Calculated properties

At the TASK level, Cs4RbAuO2Te [P4/mmm] (on the lattice of Cs4RbAuO2Se) (remark: doubtful) shows a hole mass (harmonic mean over directions) of 1.961 m_e.
At the DFT (LDA) level, V₂Sr₃O₈ [R3̄m] (+2% biaxial strain in (101̄0), no Poisson relaxation) (remark: doubtful) shows a hole mass (harmonic mean over directions) of 2.090 m_e.
At the DFT-r2SCAN level, Tl2ZnS2 [Ibam] shows a hole mass (harmonic mean over directions) of 0.781 m_e.
At the HSE06+D3 level, C8H16N2O8S2 [P-1] (-1% uniaxial strain along [001]) (remark: doubtful) shows a hole mass (harmonic mean over directions) of 8.030 m_e.
According to r2SCAN+D3(BJ), C₆HF₅O [Cc] (-2% axial strain in the [100] direction) (remark: doubtful) has a hole mass (harmonic mean over directions) of 7.049 m_e.
According to DFT (LDA), In₂SrO₄ [C2/m] has a hole mass (harmonic mean over directions) of 1.564 m_e.
According to rev-vdW-DF2, C₂Cl₄ [P2₁/c] (pressure: 2 GPa) has a hole mass (harmonic mean over directions) of 2.095 m_e.
According to AM05, Al₃In₃P₄As₂ [P3m1] (biaxial ε∥ = +1%, (0001) plane) has a hole mass (harmonic mean over directions) of 0.237 m_e.